hybrid DFT (HSE06) predicts that Cs₂UTa₃O₁₂ (R-3m, No. 166) has a calculated energy gap of 0.06 eV.